Simulation summary

With r2SCAN on HSE06 geometries, we obtain for the (Ti_Zr + F_i) complex in monoclinic zirconium(IV) oxide (charge -2, spin 1/2, about C1 symmetry, nucleus: Zr with 7 O at 2.08 to 2.25 Å, 3.39 Å from the atom with the most spin) (remark: hardly checked against measurements for such a metal; the isotropic part lacks core polarization; in a test radical the isotropic part was over 25% off the all-electron value) an axial ⁹¹Zr hyperfine coupling b (A∥ = a + 2b) of 0.35 MHz.